| Compound | Method | Remark | Result |
|---|---|---|---|
| amorphous H46C19N19Si16 at 2.054 g/cm³ | r2SCAN+rVV10 | a learned potential made the glass | Young's modulus 108 GPa; mean coordination 3.59; mean bond length 1.733 Å; formation energy -0.406 eV/atom; pressure 1.7 GPa |
| non-crystalline Sb22Si8Te63S7 | r2SCAN with HSE06's shift | a learned potential made the glass | refractive index at 1550 nm 4.164 |
| non-crystalline Ca0.36Al0.34Si0.3O0.878N0.395 | r2SCAN meta-GGA | a learned potential made the glass | static dielectric constant 9.81 |
| non-crystalline Ge24In20Te56 | r2SCAN with HSE06's shift | a learned potential made the glass | refractive index at 1550 nm 4.320 |
| amorphous As28Se72 | r2SCAN+rVV10 | a learned potential made the glass | density 4.329 g/cm³; Young's modulus 13.7 GPa; mean coordination 2.28; mean bond length 2.408 Å; formation energy 0.00322 eV/atom |
| non-crystalline 76.7ZnO–12.8Ga2O3–3.5In2O3–7SiO2 (mol%) | r2SCAN+rVV10 | a learned potential made the glass | density 5.380 g/cm³; Young's modulus 91.9 GPa; mean coordination of the cations 4.33; mean bond length 1.960 Å; formation energy -1.79 eV/atom |
| amorphous Ge48S47Se5 | r2SCAN with HSE06's shift | a learned potential made the glass | refractive index at 1550 nm 3.035 |
| non-crystalline 38Al2O3–54SiO2–8K2O (mol%) | r2SCAN meta-GGA | a learned potential made the glass | static dielectric constant 5.77 |